Calculated properties

crystal, space group, case, functional, remark, result
Al₃Zr, I4/mmm, "unsupported nanowire of diameter 0.62 nm with its axis along [100], made, D0₂₃-type, 7 atoms per period along the axis, Al₅Zr₂, T = 300 K, I ∥ wire axis", RPBE on rescaled r2SCAN geometries, not checked against measurements, ballistic conductance at E − E_F = -0.2 eV 4.13 G₀; ballistic conductance at E − E_F = -0.1 eV 4.06 G₀; ballistic conductance at E − E_F = +0.1 eV 3.95 G₀; ballistic conductance at E − E_F = +0.2 eV 3.24 G₀
Mo3Si, Pm-3n, "free-standing 0.96 nm diameter [100] nanowire, 24 atoms per repeat, as Mo18Si6, 300 K, current along the wire", PBEsol on rescaled r2SCAN geometries, not checked against measurements, G_ball 7.23 G₀; ballistic conductance normalised to cross-sectional area 0.790 ×10¹⁵ S/m²; conductance per unit cross section relative to bulk in the ballistic limit 0.975; conductivity relative to bulk at the same constant relaxation time 0.513; majority-spin ballistic conductance fraction G_maj/(G_maj + G_min) 49 %
AuAl₂, Fm3̄m, "unsupported nanowire of diameter 0.96 nm with its axis along [100], made, 24 atoms per unit cell, composition Al₁₆Au₈, T = 300 K, transport along the wire axis", PBEsol + non-self-consistent spin-orbit coupling on rescaled r2SCAN geometries, not checked against measurements, ballistic conductance at E − E_F = -0.2 eV 5.46 G₀; ballistic conductance at E − E_F = -0.1 eV 4.69 G₀; ballistic conductance at E − E_F = +0.1 eV 3.76 G₀; ballistic conductance at E − E_F = +0.2 eV 3.13 G₀
OsSi, Pm3̄m, "unsupported nanowire of diameter 0.94 nm with its axis along [111], made, 28 atoms per unit cell, composition Os₁₄Si₁₄, T = 300 K, transport along the wire axis", RPBE on rescaled r2SCAN geometries, not checked against measurements, ballistic conductance at E − E_F = -0.2 eV 6.89 G₀; ballistic conductance at E − E_F = -0.1 eV 7.46 G₀; ballistic conductance at E − E_F = +0.1 eV 5.52 G₀; ballistic conductance at E − E_F = +0.2 eV 4.12 G₀
MoSi2, I4/mmm, "free-standing 2 nm diameter [110] nanowire, 106 atoms per repeat, as Mo36Si70, 300 K, current along the wire", RPBE on rescaled r2SCAN geometries, "not checked against measurements; functionals differ widely on its moments; its moments gain little, and may vanish with more k-points; the k-mesh may miscount a channel", ballistic conductance at E − E_F = -0.2 eV 7.97 G₀; ballistic conductance at E − E_F = -0.1 eV 8.60 G₀; ballistic conductance at E − E_F = +0.1 eV 11.6 G₀; ballistic conductance at E − E_F = +0.2 eV 10.6 G₀
CuAl2, I4/mcm, "free-standing 1.48 nm diameter [100] nanowire, 72 atoms per repeat, as Al48Cu24, 300 K, current along the wire", r2SCAN meta-GGA, not checked against measurements; partly reconstructed from the ideal cut, ballistic conductance at E − E_F = -0.1 eV 10.0 G₀
Pd₂Si, P6̄2m, "unsupported nanowire of diameter 1.24 nm with its axis along [0001], made, 30 atoms per unit cell, composition Pd₂₀Si₁₀, T = 300 K, transport along the wire axis", PBEsol + non-self-consistent spin-orbit coupling on rescaled r2SCAN geometries, not checked against measurements, ballistic conductance at E − E_F = -0.2 eV 7.79 G₀; ballistic conductance at E − E_F = -0.1 eV 6.06 G₀; ballistic conductance at E − E_F = +0.1 eV 4.48 G₀; ballistic conductance at E − E_F = +0.2 eV 5.24 G₀
Al₃Hf, I4/mmm, "unsupported nanowire of diameter 0.81 nm with its axis along [100], made, D022, Al₉Hf₃ per repeat unit (12 atoms), T = 300 K, conduction along the nanowire axis", PBEsol + non-self-consistent spin-orbit coupling on rescaled r2SCAN geometries, not checked against measurements; functionals differ widely on its moments, G_ball 5.00 G₀; ballistic conductance normalised to cross-sectional area 0.746 ×10¹⁵ S/m²; conductance per unit cross section relative to bulk in the ballistic limit 1.45; conductivity relative to bulk at the same constant relaxation time 0.906
TiSi, Pnma, "free-standing 1.02 nm diameter [100] nanowire, 36 atoms per repeat, as Ti18Si18, 300 K, current along the wire", RPBE on rescaled r2SCAN geometries, not checked against measurements; functionals differ widely on its moments, G_ball 1.60 G₀; ballistic conductance normalised to cross-sectional area 0.149 ×10¹⁵ S/m²; conductance per unit cross section relative to bulk in the ballistic limit 0.614; conductivity relative to bulk at the same constant relaxation time 0.202; majority-spin ballistic conductance fraction G_maj/(G_maj + G_min) 47 %